Compound; System; Method; Remark; Tilt of the tails from the surface normal [degrees]
bare m-HfO2(-111) surface; ordered monolayer of the phosphonic acid C4H11O3P (R-PO(OH)2 → RPO3H* + H*, R = butyl, H* on a surface anion), 2.29 molecules/nm², 1 per cell; rev-vdW-DF2; "this kind of calculation missed its lab check; such tilts were far too large; protons moved, so the layer isn't quite the equation's product"; 86
(0001) face of bare cobalt; ordered monolayer of the thiol C11H24S (R-SH → RS* + ½ H2, R = undecyl), 4.76 molecules/nm², 1 per cell; rev-vdW-DF2; "this kind of calculation missed its lab check; such tilts were far too large"; 36
pristine α-Al2O3(0001); ordered monolayer of the phosphonic acid C12H27O3P (R-PO(OH)2 → RPO3H* + H*, R = dodecyl, H* on a surface anion), 5.11 molecules/nm², 1 per cell; rev-vdW-DF2; "this kind of calculation missed its lab check; such tilts were far too large; protons moved, so the layer isn't quite the equation's product; includes a rearrangement of the surface"; 32
(110) face of bare tungsten; ordered monolayer of the thiol C11H24S (R-SH → RS* + ½ H2, R = undecyl), 4.72 molecules/nm², 1 per cell; rev-vdW-DF2; "this kind of calculation missed its lab check; such tilts were far too large"; 35
(110) face of bare molybdenum; ordered monolayer of the sulfonic acid C8H18O3S (R-SO3H → RSO3* + ½ H2, R = octyl), 3.58 molecules/nm², 1 per cell; rev-vdW-DF2; "this kind of calculation missed its lab check; such tilts were far too large"; 51
bare monoclinic ZrO2(-111); ordered monolayer of the alcohol C18H38O (R-OH → RO* + H*, R = octadecyl, H* on a surface anion), 2.25 molecules per nm², 1 per cell; rev-vdW-DF2; "this kind of calculation missed its lab check; such tilts were far too large"; 66
bare Cu(111); ordered monolayer of the sulfonic acid C12H26O3S (R-SO3H → RSO3* + ½ H2, R = dodecyl), 3.64 molecules per nm², 1 per cell; rev-vdW-DF2; "this kind of calculation missed its lab check; such tilts were far too large"; 52
4H-SiC(0001), with one OH on each top Si atom; ordered monolayer of the aminosilane C22H49NSi (O-H* + R-SiMe2(NMe2) → O-SiMe2R* + HNMe2, R = octadecyl), 2.04 molecules per nm², 1 per cell; rev-vdW-DF2; "this kind of calculation missed its lab check; on the hexagonally stacked one of this polytype's two terraces; such tilts were far too large"; 66
clean Cu2O(111) surface; ordered monolayer of the alcohol C4H10O (R-OH → RO* + H*, R = butyl, H* on a surface anion), 3.23 molecules/nm², 1 per cell; rev-vdW-DF2; "this kind of calculation missed its lab check; such tilts were far too large; a non-stoichiometric surface may be more stable; protons moved, so the layer isn't quite the equation's product; includes a rearrangement of the surface"; 63
clean anatase TiO2(101) surface; ordered monolayer of the amine C18H39N (R-NH2 → RNH2*, R = octadecyl), 2.58 molecules/nm², 1 per cell; rev-vdW-DF2; "this kind of calculation missed its lab check; such tilts were far too large"; 64
bare Ta(110); ordered monolayer of the carboxylic acid C9H18O2 (R-COOH → RCOO* + ½ H2, R = octyl), 4.35 molecules per nm², 1 per cell; rev-vdW-DF2; "this kind of calculation missed its lab check; such tilts were far too large; a carboxylate has bent over, and binds through its carbon too"; 39
(0001) face of bare ruthenium; ordered monolayer of the carboxylic acid C5H10O2 (R-COOH → RCOO* + ½ H2, R = butyl), 5.29 molecules/nm², 1 per cell; rev-vdW-DF2; "this kind of calculation missed its lab check; such tilts were far too large"; 31
(111) face of bare gold; ordered monolayer of the phosphonic acid C10H6F17O3P (R-PO(OH)2 → RPO3H* + ½ H2, R = 1H,1H,2H,2H-perfluorodecyl), 2.29 molecules/nm², 1 per cell; rev-vdW-DF2; "this kind of calculation missed its lab check; such tilts were far too large; without the herringbone reconstruction"; 57
bare TiN(100); ordered monolayer of the phosphonic acid C12H27O3P (R-PO(OH)2 → RPO3* + H2, R = dodecyl), 3.74 molecules per nm², 1 per cell; rev-vdW-DF2; "this kind of calculation missed its lab check; such tilts were far too large"; 47
(111) face of bare platinum; ordered monolayer of the thiol C12H26S (R-SH → RS* + ½ H2, R = dodecyl), 3.75 molecules/nm², 1 per cell; rev-vdW-DF2; "this kind of calculation missed its lab check; such tilts were far too large"; 48